Computed values

Task: estimate the PBE+D3(BJ) result for S4 Sn1 Ta1 (P$\bar{3}$m1).
Answer: density of electronic states g(E) within roughly 0.4 eV on either side of the Fermi level 0.276 states/eV per atom

Q: What does DFT (PBE) give for the point defect Ta$_\text{Mo}$ in ordered W$_{0.5}$Mo$_{0.5}$O$_{3}$ (P4mm) (1-in-4 replacement)?
A: The lattice parameter along the a axis is 5.346 Å, the c lattice constant is 4.055 Å, the mean distance between the dopant and its 5 nearest neighbours is 1.936 Å and the ΔV/V (per-atom volumes) is 0.545 %.

Task: estimate the r2SCAN meta-GGA result for Re1 Si1 Ti1 (P$\bar{6}$2m).
Answer: density of electronic states g(E) within roughly 0.2 eV on either side of the Fermi level 0.223 states/eV per atom

Q: What does r2SCAN meta-GGA give for the (110) surface of B2 RhAl (Pm-3m) (17.0 Å film)?
A: The vacuum work function is 4.97 eV.

Q: What does vdW-DF-C09 give for the neutral point defect V$_\text{Cl}$ in Cl1 H1 Pb1 (P6$_{3}$/mmc) (supercell size: 24 atoms, reference: pure elements) (remark: doubtful: it includes the strain energy of another functional's geometry)?
A: The E$_{form}$ is 3.56 eV.

Task: estimate the DFT (PBEsol) result for Sn substituting for Sb in Ca4Sb2Se (P-6m2) (25% Sn).
Answer: cell spin magnetic moment 1 Bohr magnetons and max. atomic spin moment m$_{s}$ 0.123 Bohr magnetons

Task: estimate the DFT (PBE) result for the neutral point defect Cu$_\text{i}$ in gallium fluoride (GaF$_{3}$) (R$\bar{3}$c) (32-atom supercell, Ga-rich conditions) (remark: doubtful).
Answer: E$_{form}$ 3.36 eV

Task: estimate the DFT (PBE) result for the point defect Se$_\text{Bi}$ in As1 B1 Bi1 In1 (R3m) (Se doping level: 14.3%) (remark: doubtful).
Answer: density of electronic states g(E) within roughly 0.4 eV on either side of the Fermi level 0.161 states/eV per atom